Simulation summary

crystal	symmetry	system	method	remark	result
clean Ge(100)-p(2×2) with buckled dimers	-	C atom (bonded to H and 2 C; one of 4 alike) of intact adsorbed benzotriazole, surface coverage 0.78 nm⁻²	r²SCAN on r²SCAN+rVV10 geometries	less sure, as electrons probably drifted into a level that the hole pulls down	Bader charge on core-ionised C, counting the hole's positive charge -1.22 e; gain in QTAIM electron population of the adsorbate due to the core hole (exaggerates the charge transfer) 0.22
ordered GeSe0.75S0.25	P-1	hydrogen substituting for sulfur (HS), atomically ordered alloy, each species in equilibrium with its pure elemental phase	r²SCAN+rVV10 with HSE06 band edges	not checked against measurements	formation energy (E_F = E_g/2) 2.48 eV; most stable charge state with the Fermi level at midgap 1 e
AuAl2	Fm-3m	K on Au's site	optB86b-vdW on r²SCAN geometries	not checked against measurements	solution energy of K relative to bulk K and bulk Au 5.17 eV
Ti at the [1-10] Σ19 (331) symmetric tilt GB in fcc Al	-	sitting substitutionally on Al positions, solute excess counted as 1.15 solute atoms per nm²	PBEsol + Landauer transport	the same calculation in r2SCAN missed its lab check on pure metals' clean boundaries; may not be converged	additional specific resistance due to the solute 0.090 fΩ m²; area-normalized resistance 0.428 fΩ m²; mean probability of electron backscattering at the interface 38.4 %; G/A (Landauer) 0.8967 ×10¹⁵ S/m²
amorphous Ga-Zn oxide (Ga:Zn = 5:1)	-	Ga atom (with a share of the trapped electrons; neighbours O at 1.80, 1.90 and 1.96 Å; nearest metal Ga at 2.35 Å; 1.77 Å from the defect) at an O vacancy holding one H (charge -1; as H on metal; the missing O was bonded to 3 Ga; nearest metals Ga at 1.8 Å, Ga at 1.8 Å, Ga at 1.9 Å, Zn at 3.6 Å and Ga at 3.6 Å)	r²SCAN ΔSCF	not checked against measurements; a learned potential made the glass; metals trap two of the electrons; without the cell's charged background, about 0.2 eV higher per unit of positive charge	ΔBE(Ga 2p) relative to the Ga mean in the defect-free film -0.94 eV
3C-SiC	F-43m	P on Si's site next to a vacancy of Si, 3C polytype, charge -1, spin 1, about Cs symmetry, nucleus: P with 4 C at 1.70 to 1.85 Å, part of the defect, 3.71 Å from the atom with the most spin	DD-PBE0 on HSE06 geometries	the isotropic part lacks core polarization	isotropic ³¹P hyperfine coupling constant 0.48 MHz; b(³¹P) (A∥ = a + 2b) 0.55 MHz
Al2Ti	Cmmm	interstitial O next to a vacancy of Al, vacancy on the 4j Al site, with the a axis shorter than b	DFT (r2SCAN)	-	ΔV_rel, 216-site supercell 0.2 Å^3; d_min(defect–Al) 1.93 Å; O defect to vacant-site-center distance 2.17 Å; Q_Bader(O), defect atom -1.71 e
P42/nmc ZrO2 containing 3.12 cation% Y, 3.12 cation% Gd and compensating vacancies on 1.56% of O sites	-	zero pressure, one Zr30YGdO63 SQS	r²SCAN+rVV10	-	mean Bader net atomic charge on yttrium 2.26 e; mean Bader net atomic charge on zirconium 2.69 e; mean Bader net atomic charge on gadolinium 2.22 e; mean Bader net atomic charge on oxygen -1.35 e
hydroxylated hexagonal La2O3(0001) (10.0 OH/nm²)	-	surface O atom (bonded to H and 2 La; 0.1 Å above the adsorbate-free surface's top heavy atom) beside reacted HCOOH (split into CHO2 (on La) and H (on O)), surface coverage 0.83 nm⁻²	PBEsol ΔSCF on r²SCAN+rVV10 geometries	its lab check passed, but had no case like this; one of several forms of this termination; the surface is metastable, as it has a lower form; the substrate's O line converged slowly; other products may be lower; a little less sure, as it converged slowly	O 1s binding energy shift relative to the substrate peak 1.82 eV
a 4-atom Mg cluster on Si(100)-(2×1), with one H on each dimer atom	-	unreacted with the surface	DFT (PBEsol)	the same calculation in r2SCAN+rVV10 missed its lab check; rests on an intact structure that is metastable against reacting with the surface	flat-lying to heaped or upright conversion energy 0.41 eV
an extra Ag atom in porous organosilicate glass (SiCOH) with two methyl groups to three Si	-	Fermi level at mid-gap	DD-PBE0 on r²SCAN geometries	not checked against measurements; the glass is a bond-switching model	equilibrium charge state 1 e
clean (111) surface of iridium	-	Si atom (bonded to O and 3 C) of intact adsorbed SiMe3(OH), surface coverage 0.98 nm⁻²	r²SCAN ΔSCF on r²SCAN+rVV10 geometries	not checked against measurements	core-level Si 2p3/2 binding-energy shift (relative to Si bonded to O and 3 C in gaseous SiMe3(OH), after adding the adsorbate-free surface's work function) 0.01 eV; initial-state part of the Si 2p3/2 shift (relative to Si bonded to O and 3 C in gaseous SiMe3(OH), after adding the adsorbate-free surface's work function) 1.73 eV; final-state (screening) part of the Si 2p3/2 shift (relative to Si bonded to O and 3 C in gaseous SiMe3(OH), after adding the adsorbate-free surface's work function) -1.72 eV
non-crystalline In-Zn oxide of metal composition In:Zn = 5:1	-	In atom (bonded to 6 O; 3.67 Å from the defect) at interstitial H (charge -1; as a hydroxyl; nearest metals Zn at 2.2 Å, In at 2.3 Å, In at 2.6 Å, In at 2.8 Å and In at 3.4 Å)	HSE06 on r²SCAN geometries	such values missed their lab check, which had only other elements; a learned potential made the glass; it may ionize in a larger cell; metals trap two of the electrons, and in HSE06 such forms are almost never as stable as charge +1	indium-115 quadrupolar coupling C_Q 158 MHz
a-Al2O3/a-InGaZn4O7 stack	-	O atom (bonded to 1 O at 1.46 Å, 1 Zn at 2.02 Å and 1 In at 2.17 Å; bonded to the added O; 0.6 Å into the amorphous InGaZn4O7 from the interface) at interstitial O (charge 0; 0.3 Å into the amorphous Al2O3 from the interface) in a stack	HSE06 ΔSCF	atoms' shifts narrowly missed their lab check; one small model of the interface	O 1s CLS vs. the same atom with the defect absent 2.17 eV
non-crystalline In-Zn oxide of metal composition In:Zn = 1:5	-	Zn atom (bonded to 4 O; 2.87 Å from the defect) at interstitial H (charge -1; as H on metal; nearest metals In at 1.8 Å, Zn at 1.8 Å, Zn at 2.8 Å, Zn at 2.9 Å and Zn at 3.0 Å)	HSE06 on r²SCAN geometries	such values missed their lab check; a learned potential made the glass; usually not the lowest form at this charge; the sign means little, as η is near 1	⁶⁷Zn C_Q -16.3 MHz
an O vacancy with added NH near the interface of orthorhombic HfO2(100) on amorphous SiO2	-	0.3 Å into the orthorhombic HfO2 from interface 1	DFT (r2SCAN)	one site in one model; not checked against measurements	passivation reaction energy (negative if exothermic) exchanging atoms with N2 molecules and H2 molecules (Fermi level at mid-gap of orthorhombic HfO2) -1.92 eV; passivation reaction energy (negative if exothermic) from NH3, releasing H2 (Fermi level at mid-gap of orthorhombic HfO2) -0.93 eV
rearranged form of bare monoclinic ZrO2(001), after replacing 0.9 O per nm² by S	-	periodic surface cell, 1.07 nm² in area	r²SCAN+rVV10	from a provisional projection	mean ICOHP in the starting surface of the zirconium–oxygen back bonds that remain intact, surface Zr subsequently bonded to 1 added S -4.66 eV; average Zr-O back-bond ICOHP after surface modification (unbroken bonds, surface Zr with 1 added S) -4.77 eV
(2×1)-reconstructed bare diamond(100) surface with unbuckled dimers	-	C atom (in C8H23HfN4; bonded to 2 H and N, and to C of the surface) of reacted Hf(NMe2)4 (split into C8H23HfN4 (on C) and H (on C)), surface coverage 0.99 nm⁻²	PBEsol ΔSCF on r²SCAN+rVV10 geometries	its lab check passed, but had no case like this; other products may be lower	C 1s binding energy (referenced to the vacuum level of the adsorbate-free surface, calibrated to one measured line) 291.17 eV; C 1s binding energy shift relative to the substrate peak 0.10 eV
F-doped 2H-MoS2 (P63/mmc, 6.25% of S sites substituted, 2.3×10²¹ cm⁻³)	-	layered bulk, q = 0 dopants in a periodic supercell, cell fixed at the host r2SCAN+rVV10 lattice, dopant site m, spin-orbit coupling not included	r²SCAN on r²SCAN+rVV10 geometries	not checked against measurements; another form is close in energy, and other methods may prefer it	shift ΔE of the lowest CBM-derived majority-spin level upon doping -0.983 eV; spectral weight of the lowest level arising from conduction-band-edge splitting in the majority-spin channel 7 %; doping-induced shift of the second-lowest sublevel of the split conduction band edge (majority spin) -0.217 eV; spectral weight of level 2 (second-lowest in energy) of the split conduction band edge, majority spin 24 %; shift upon doping of the third-lowest split CB-edge level, spin-majority -0.024 eV; spectral weight of the third-lowest level into which the conduction band edge splits, majority spin 17 %
TaN	P-6m2	brittle cleavage along a (10-10) sheet of P solutes occupying N lattice sites, WC-type structure, 2.95 P per nm² or 1 per 4 primitive surface cells, neutral cell, cleaved between planes 1.70 Å apart, N-terminated on one side and Ta-terminated on the other	PBEsol on rescaled r²SCAN geometries	not checked against measurements; may be of another magnetic state; the clean faces are a reconstruction, which may need heat to form	segregation energy per P atom from the bulk to the relaxed fracture surface (negative for an embrittler) -1.98 eV; change in relaxed work of separation ΔW_sep/W_sep,0 relative to the pure crystal -22.5 %; relaxed work of separation W_sep (both surfaces combined) 3.25 J m-2
Co	Fm-3m	loosely packed step along the [11-2] direction on the (111) facet, no reconstruction, monolayer-high, from the (354) vicinal surface with 9.8 Å wide terraces	RPBE on rescaled PBEsol geometries	the same calculation in r2SCAN+rVV10 missed its lab check	step energy per repeat unit along the edge 765 meV; formation energy per unit length of step edge 175.8 meV/Å
amorphous InGaZnO_x (In/Ga/Zn molar ratio 2/3/1)	-	In atom (bonded to 5 O at 2.07 to 2.23 Å) (the lower in coupling of 2 such), melt-quench model no. 4, without defects	DFT (r2SCAN)	such values missed their lab check, which had only other elements; a learned potential made the glass; the sign means little, as η is near 1	indium-115 quadrupolar coupling C_Q 189 MHz; EFG asymmetry parameter η 0.92
o-HfO2	Pca21	tantalum substituting for hafnium (TaHf), charge -1, spin 1, about C1 symmetry, nucleus: Hf with 7 O at 2.05 to 2.23 Å, 3.42 Å from the atom with the most spin, mean of 2 alike	PBEsol on HSE06 geometries	hardly checked against measurements for such a metal; the electron may be partly the host's own; the isotropic part lacks core polarization	¹⁷⁷Hf isotropic hyperfine parameter a_iso 9.39 MHz; axial part (A∥ − A_iso)/2 of the ¹⁷⁷Hf hyperfine tensor -0.34 MHz
gaseous AuMe	-	name: methylgold	binary-encounter-Bethe (BEB) theory on G0W0 levels//ωB97X-D3(BJ)	not checked against measurements	σ_ion (total, electron impact, 70 eV) 10.5 Å²; σ_ion (total, electron impact, 100 eV) 10.2 Å²; σ_ion (total, electron impact, 200 eV) 8.22 Å²; σ_ion (total, electron impact, 500 eV) 4.90 Å²; σ_ion (total, electron impact, 1000 eV) 2.99 Å²
SiH3(NiPr2) adsorbed on GaN(0001) with NH2 on 3/4 of the top Ga atoms and NH3 on the remaining 1/4	-	non-dissociative adsorption, θ = 0.95 nm⁻²	rev-vdW-DF2//r²SCAN+rVV10	not checked against measurements; the slab has an unscreened polarization field	binding energy to the surface (negative if bound) -0.47 eV
Ta	Im-3m	Fe on Ta's site	DFT (r2SCAN)	not checked against measurements	solution energy of Fe relative to bulk Fe 0.41 eV
Ta4N5	I4/m	Cd on Ta's site, rich limits set by the pure elements or spontaneous vacancies, ignoring other compounds	DFT (r2SCAN)	not checked against measurements	heat of solution of bulk cadmium at the Ta-rich limit 4.47 eV; heat of solution of bulk cadmium at the N-rich limit 2.51 eV
freestanding Hf0.5Zr0.5O2 membrane with (-111) faces and 6 cation layers, derived from the monoclinic P21/c polymorph	-	Sc-doped on Hf sites, 2 Sc and 1 O vacancy per 44 Å² cell, Hf and Zr alternating by plane, bare, dopants in the second cation layer	one-shot HSE06 on r²SCAN+rVV10 orbitals and geometries	the same calculation in r2SCAN+rVV10 missed its lab check; includes a move of the O vacancy to the surface	Sc segregation energy relative to the central layer of the film, negative for favorable segregation -0.283 eV per Sc
2H-MoS2	P63/mmc	C on S's site next to N on S's site, 2H polytype, at the measured lattice, charge -1, C3v symmetry, local vibrational mode: the highest of 4, 2-fold degenerate	hybrid DFT (HSE06)	-	harmonic vibrational frequency 753 cm⁻¹
gas-phase dissociative electron attachment e⁻ + Cu(nacnac)(N2) → Cu(N2)⁻ + nacnac	-	nacnac: N,N'-dimethyl-2,4-pentanediiminato	r²SCAN-D4//ωB97X-D3(BJ)	not checked against measurements	E_th (thermochemical, 0 K) 3.34 eV
ZnO (space group P63mc) doped with 2.6×10²¹ cm⁻³ Bi (6.25% of the Zn sublattice)	-	periodic dopants in charge state q = 0, undoped lattice parameters from r2SCAN, w/o SOC	DFT (r2SCAN)	not checked against measurements	doping shift ΔE_v of the lowest-energy component of the split VB edge -0.573 eV; spectral weight of the lowest VBM-derived level 10 %; doping-induced shift of the second-lowest sublevel of the split valence band edge 0.051 eV; share of the valence-band-edge spectral weight in the second-lowest split level 76 %
non-crystalline Ga-Zn oxide of metal composition Ga:Zn = 1:1	-	metal atom (of those within 4 Å) whose 1s level changes most at interstitial H (charge +1)	r²SCAN ΔSCF	not checked against measurements; a learned potential made the glass; without the cell's charged background, about 0.2 eV higher per unit of positive charge; some sites include a lasting rearrangement of the glass	Ga 2p BE shift vs. the defect-free film's Ga mean (average of 18 Ga sites) 0.31 eV; min. ΔBE(Ga 2p) (18 Ga sites, vs. mean Ga BE of the defect-free film) -0.39 eV; highest gallium 2p binding-energy shift among the 18 sites occupied by gallium, with that element's mean in the defect-free film taken as zero 0.73 eV; average Ga 2p binding energy shift of the 14 Ga atoms coordinated by 4 O, with respect to the Ga average in the defect-free film 0.28 eV; average Ga 2p binding energy shift of the 4 Ga atoms coordinated by 5 O, with respect to the Ga average in the defect-free film 0.43 eV; Zn 2p BE shift vs. the defect-free film's Zn mean (average of 14 Zn sites) 0.37 eV